Calculated properties

harmonic transition-state theory on optB88-vdW//rev-vdW-DF2 predicts that the formation of Rh(CH2CHCH2)2* and CH2CHCH2* from Rh(CH2CHCH2)3* on rhodium (211) precovered with NH at an areal density of 7.9 × 10¹⁴ cm⁻² (surface cell area 1.78 nm²) (remark: the same calculation in rev-vdW-DF2 missed its lab check on clean surfaces' barriers; may be too fast, as any rise to the separated fragments isn't counted) has a log10(reaction probability per collision from the gas) at 300 °C, site blocking by the layer ignored of 0.0.